| formula | case | functional | remark | result |
|---|---|---|---|---|
| an interstitial O2 molecule in amorphous In-Ga oxide (In:Ga = 2:1) | mean over sites beside voids | HSE | a learned potential made the glass; not checked against measurements, and a related check on crystals missed | effective U of the defect 0.41 eV |
| O vacancy near the a-HfO₂/monolayer-WS₂ interface | at a depth of 3.2 Å in amorphous HfO₂ from interface 1, 3-fold coordinated by Hf | r²SCAN+rVV10 | one site in one model; a lower structure may be missing; the same calculation in HSE06 missed its lab check | defect effective U parameter centered on charge state +1 1.01 eV |
| oxygen interstitial defect in amorphous In-Ga-Zn oxide of metal composition In:Ga:Zn = 3:1:1 | at a site where it rests at charge 0 as a peroxide ion, with O bonded to Ga at 1.95 Å, Zn at 2.14 Å, In at 2.30 Å, and O bonded to Zn at 2.09 Å, In at 2.26 Å, In at 2.43 Å | r²SCAN | a learned potential made the glass; not checked against measurements, and a related check on crystals missed; a single hole may be bound too weakly; one site in one model; includes a lasting rearrangement of the glass | effective U of the defect -0.64 eV |
| interstitial O in amorphous InGaZnO4 of low density (4.75 g/cm³) | at a site where it rests at charge 0 as a peroxide ion, with O bonded to Ga at 1.86 Å, and O bonded to Zn at 1.97 Å, In at 2.14 Å | HISS | a learned potential made the glass; not checked against measurements, and a related check on crystals missed; a single hole may be bound too weakly; one site in one model | effective U of the defect -0.85 eV |
| intact O₂ molecule in the interstitial space of amorphous In–Ga–Zn oxide (In/Ga/Zn = 2/1/3) | at a site beside a void where it rests at charge 0 as a triplet O2 molecule, with O bonded to Zn at 2.32 Å, and O bonded to Zn at 2.35 Å | HSE | a learned potential made the glass; not checked against measurements, and a related check on crystals missed; one site in one model; includes a lasting rearrangement of the glass | effective U of the defect 0.04 eV |
| nitrogen-on-oxygen substitutional defect in amorphous indium-gallium-zinc oxide (In:Ga:Zn molar ratio of 4:1:1) | O site originally coordinated by Ga (1.98 Å) and three In (2.11, 2.23 and 2.43 Å) | HSE | a learned potential made the glass; not checked against measurements, and a related check on crystals missed; a single hole may be bound too weakly; one site in one model | effective U of the defect -0.15 eV |
| interstitial O in amorphous In-Zn oxide (In:Zn = 5:1) | at a site where it rests at charge 0 as a peroxide ion, with O bonded to In at 2.19 Å, In at 2.20 Å, In at 2.64 Å, and O bonded to In at 2.13 Å, In at 2.29 Å | HISS | a learned potential made the glass; not checked against measurements, and a related check on crystals missed; a single hole may be bound too weakly; one site in one model; includes a lasting rearrangement of the glass | effective U of the defect -0.90 eV |
| oxygen interstitial defect in amorphous In-Ga-Zn oxide of metal composition In:Ga:Zn = 2:3:1 | peroxide-type site, coordination in charge state 0: O_a (Ga 1.94 Å, In 2.12 Å), O_b (Ga 2.00 Å, In 2.61 Å) | HSE | a learned potential made the glass; not checked against measurements, and a related check on crystals missed; a single hole may be bound too weakly; one site in one model; includes a lasting rearrangement of the glass | effective U of the defect -0.71 eV |
| oxygen interstitial defect in amorphous In-Ga-Zn oxide of metal composition In:Ga:Zn = 10:1:1 | peroxide dumbbell when relaxed at charge 0, O–In 2.28/2.28 Å at one end, O–Ga 1.92 Å and O–In 2.23/2.60 Å at the other | r²SCAN | a learned potential made the glass; not checked against measurements, and a related check on crystals missed; a single hole may be bound too weakly; one site in one model; includes a lasting rearrangement of the glass | effective U of the defect -0.38 eV |
| an O vacancy near the interface of SiO2 on Si(001) (model 3) | 2.7 Å into the amorphous SiO2 from interface 1, at a site bonded to 2 Si | TASK | one site in one model; not converged with the cell's size; the same calculation in HSE06 missed its lab check | defect effective U parameter centered on charge state +1 -3.60 eV |
| peroxide O-O bond arising from self-trapping of holes (net charge +2) in amorphous In-Ga-Zn-O with [In]:[Ga]:[Zn] = 3:2:1 | on atoms within a few Å of an O site at the top of the valence band, originally bonded to Ga at 2.01 Å, In at 2.12 Å, In at 2.12 Å, Zn at 2.15 Å | HSE06 (relaxed in HSE06) | a learned potential made the glass; not checked against measurements, and a related check on crystals missed; one site in one model | effective U of the defect -0.82 eV |
| self-localized holes in the peroxide configuration (q = +2) in an amorphous Ga-Zn-O network with 1 Ga to every 5 Zn | on atoms within a few Å of an O site at the VBM, initial O–Zn bond lengths 1.91, 1.92, 2.06 and 2.08 Å | HSE | a learned potential made the glass; not checked against measurements, and a related check on crystals missed; a single hole may be bound too weakly; one site in one model; a lower form of another sort isn't counted | effective U of the defect -0.53 eV |